Simulation summary

r2SCAN+rVV10 predicts that the reaction B-N-H* + AlMe3 → B-N-AlMe2* + CH4 (next cycle's ligand exchange; following N-H* + BCl3 → N-BCl2* + HCl and then N-BCl2* + NH3 → N-BCl(NH2)* + HCl and then N-BCl(NH2)* + NH3 → N-B(NH2)2* + HCl; the grafted B is bonded to one NH of the surface) on β-Si<sub>3</sub>N<sub>4</sub>(0001) functionalized with 6.0 NH<sub>2</sub> and 6.0 NH per square nanometer (periodic cell with a 1.50 nm² cross section) has a vacuum-aligned highest occupied eigenvalue of the initial slab of -4.30 eV, an energy of the slab's lowest unoccupied state relative to the vacuum level before reaction of -0.56 eV and a μ<sub>z</sub>(TS) − μ<sub>z</sub>(initial surface) per cell with z pointing out of the surface of -0.29 e Å.
r2SCAN+rVV10 gives the reaction O-WCl5* + NH3 → O-WCl4(NH2)* + HCl (co-reactant's ligand exchange; following O-H* + WCl6 → O-WCl5* + HCl; the grafted W is bonded to one O of the surface) on α-cristobalite SiO2(101) with 4.9 single silanols per nm² (1.63 nm² cell) a vacuum-aligned highest occupied eigenvalue of the initial slab of -8.19 eV, an energy of the slab's lowest unoccupied state relative to the vacuum level before reaction of -6.00 eV, a post-reaction HOMO level of the slab relative to E<sub>vac</sub> (any gaseous by-product removed) of -7.73 eV and an E<sub>LUMO</sub> − E<sub>vac</sub> of the slab after reaction, with any gaseous byproduct removed of -5.23 eV.
r2SCAN+rVV10 predicts that the etch step (*Ge)(*Si)GeF2 + F2(g) → (*Ge)GeF3 + *SiF (F2 breaking the Ge-Si back bond; once the site has reacted with 1 F2) on (2×1)-reconstructed Si<sub>0.5</sub>Ge<sub>0.5</sub>(100) surface with each dimer atom terminated by one fluorine atom (at the Ge coordinated before reaction to two F (1.72, 1.78 Å), one Si (2.40 Å) and one Ge (2.43 Å), the 2.40 Å bond breaking, 1.22 nm² cell) (remark: its k-points omit Γ, so the gap may be too wide; one random arrangement of the alloy) has a pre-reaction highest occupied energy level of the slab with respect to vacuum of -7.05 eV and a slab LUMO energy vs. vacuum before the reaction step of -5.56 eV.